Simulation summary

- Hg7Se6Te (space group R3m), using the Cd7Se6Te cell parameters: r2SCAN meta-GGA (remark: without LO-TO splitting) ω_max(Γ) 180 1/cm
- Ag5O3Zr (space group P31m): DFT (PBEsol) volume 14.8 Å^3/atom
- BaO3Pd (space group P63mc), +1.2% axial strain in the [11-20] direction: r2SCAN meta-GGA (remark: without LO-TO splitting) ω_max(Γ) 604 1/cm
- O2PdSSi (space group Pmma), under 4 GPa pressure: HSE06 hybrid DFT (remark: doubtful) calculated E_gap 1.25 eV